Compound, Symmetry, System, Method, Median optical transition energy [eV]
TlCdF₃, "Pm-3m, #221", -, HSE06+BSE, 7.299
Ca₂MgSi₂Se₇, "P-42₁m, #113", -, SCAN, 6.106
Ag₂GaAsSe₄, "I-4, #82", -, LAK, 3.540
BeZn₃TeS₃, "R3m, #160", -, r2SCAN0, 7.888
SrRu₂S₆, "P-31m, #162", -, r2SCANh, 3.312
K₄NaLiB₂P₄, "Cm, #8", -, r²SCAN, 4.582
BaAgPTe₄, "I-4, #82", -, HSE06+BSE, 3.785
LaScOS2, P4/nmm, on the lattice of LaScOSe2, TASK, 6.410
Pb₂ZnF₆, "I4/mmm, #139", -, r²SCAN, 8.538
Tl₄CdHgSe₄, "P2/m, #10", -, r²SCAN, 3.581
Ga₄Al₄P₅As₃, "Pmm2, #25", at 2 GPa, PBEsol+D3(BJ), 4.415
2H-YCuO2, P63/mmc, -1.5% biaxial strain in the (0001) plane, G0W0+BSE, 5.969